DFT results

1. CsLaZnTe3 (space group Cmcm): r2SCAN+rVV10 shear modulus 10.8 GPa, Young's modulus E 27.5 GPa, Poisson ratio (ν) 0.27, crystallographic density Dx 5.22 g/cm^3, bulk modulus −V(∂P/∂V) 18.9 GPa, AU 3.2 [lab value: density = 5.248 g/cm³ (orthorhombic, 153 K, calculated from X-ray cell)]
2. ZnFeO(BO3) (space group Pmc21, No. 26): r2SCAN+U shear modulus 68.0 GPa, Young's modulus E 180 GPa, Poisson ratio (ν) 0.32, crystallographic density Dx 4.79 g/cm^3, bulk modulus −V(∂P/∂V) 167 GPa, AU 0.61
3. LaMgGa (space group P-62m, No. 189): r²SCAN shear modulus 37.2 GPa, Young's modulus E 90.4 GPa, Poisson ratio (ν) 0.22, crystallographic density Dx 5.03 g/cm^3, bulk modulus −V(∂P/∂V) 52.8 GPa, AU 0.37
4. MnFe14Co (space group Cmmm, No. 65): r²SCAN shear modulus 75.4 GPa, Young's modulus E 197 GPa, Poisson ratio (ν) 0.31, crystallographic density Dx 7.83 g/cm^3, bulk modulus −V(∂P/∂V) 170 GPa, AU 1.5
5. ordered Mg0.75Hg0.25Se (space group P-43m, No. 215): r2SCAN+rVV10 shear modulus 15.8 GPa, Young's modulus E 43.0 GPa, Poisson ratio (ν) 0.36, crystallographic density Dx 4.58 g/cm^3, bulk modulus −V(∂P/∂V) 51.1 GPa, AU 1.3
6. In4Sn3O12 (space group P-1, No. 2): r²SCAN shear modulus 69.5 GPa, Young's modulus E 185 GPa, Poisson ratio (ν) 0.33, crystallographic density Dx 7.23 g/cm^3, bulk modulus −V(∂P/∂V) 181 GPa, AU 0.62 [lab value: In4Sn3O12 (rhombohedral, fluorite-related, R-3): density = 7.3 g/cm³ (theoretical (X-ray) density)]
7. SrPb2Sb2 (space group R-3m, No. 166): r2SCAN+rVV10 shear modulus 21.1 GPa, Young's modulus E 52.4 GPa, Poisson ratio (ν) 0.25, crystallographic density Dx 7.18 g/cm^3, bulk modulus −V(∂P/∂V) 32.7 GPa, AU 1.7
8. NbPd5P (space group P4/mmm): r²SCAN shear modulus 47.5 GPa, Young's modulus E 132 GPa, Poisson ratio (ν) 0.38, crystallographic density Dx 10.2 g/cm^3, bulk modulus −V(∂P/∂V) 191 GPa, AU 0.71
9. Sc2HfGa2 (space group P4/mbm, No. 127): r²SCAN shear modulus 56.0 GPa, Young's modulus E 140 GPa, Poisson ratio (ν) 0.25, crystallographic density Dx 6.81 g/cm^3, bulk modulus −V(∂P/∂V) 92.9 GPa, AU 1.1
10. ordered AuIn0.5Al1.5 (space group P-4m2, No. 115): r²SCAN shear modulus 36.5 GPa, Young's modulus E 98.4 GPa, Poisson ratio (ν) 0.35, crystallographic density Dx 8.41 g/cm^3, bulk modulus −V(∂P/∂V) 107 GPa, AU 0.28
11. BaPr2ZnO5 (space group I4/mcm, No. 140): r²SCAN shear modulus 66.6 GPa, Young's modulus E 170 GPa, Poisson ratio (ν) 0.27, crystallographic density Dx 6.93 g/cm^3, bulk modulus −V(∂P/∂V) 125 GPa, AU 0.04
12. palladium(II) fluorosulfate (space group P-3, No. 147): r2SCAN+rVV10 shear modulus 15.3 GPa, Young's modulus E 37.6 GPa, Poisson ratio (ν) 0.23, crystallographic density Dx 3.40 g/cm^3, bulk modulus −V(∂P/∂V) 23.1 GPa, AU 1.3